DFT results

compound  space group  case  functional  remark  net spin moment [μ_B/atom]
MnTa2F12  P-1  -  rVV10  -  0.33
BaCaFeN2  C2/m  -  HISS  not the ground state  0.60
VSnO4  I41md  -  DFT (r2SCAN)  -  0.17
Ir2Pt2Ni  C2/m  -  SOGGA  -  0.06
FePt3Ni4  Immm  -  DFT (LDA)  -  0.83
V4O2H7F  P1  -  vdW-DF2  -  0.57
FeIr2  C2/m  (100) surface, 14.0 Å thick  HSE12s  not the ground state  1.49
CeCuOTe  P4/nmm  -  TASK  -  0.25
Eu5Pd2  C2/c  (001) surface, 3.8 Å thick  DFT (r2SCAN)  -  5.26
Fe2PdMn2Co4  C2/m  -  DFT-PBEsol  doubtful  0.54
CoNi2  -  slab model of the (001) surface, thickness ≈ 10 Å  hybrid DFT (HSE06)  -  1.20
hexagonal TbH3O3  P63/m  (0001) surface, 3.5 Å thick  DFT-PBEsol  -  0.86
HfCoNiIn  F-43m  -  DFT-PBEsol  -  0.17
Mn  Pm-3n  (111) surface, 4.1 Å film  DFT (r2SCAN)  -  4.10
TlCrOsO6  P312  (11-20) surface, 5.1 Å thick  hybrid DFT (HSE06)  -  0.11
CsCuF3  P4/mbm  (100) surface, 6.4 Å film  DFT (r2SCAN)  doubtful  0.20